DFT results

Task: estimate the PBEsol result for CrMn3Mo4 (P4/mmm, #123) ((001)-plane biaxial strain: +1%).
Answer: net magnetic moment 0.00 μB/atom

Task: estimate the PBEsol result for Mn2MoN (R3m, #160).
Answer: net magnetic moment 0.33 μB/atom

Q: What does PBEsol give for CrMo2N (P63/mmc, #194)?
A: The net magnetic moment is 0.33 μB/atom.

Task: estimate the r2SCAN result for α-O4TeV.
Answer: net magnetic moment 0.17 μB/atom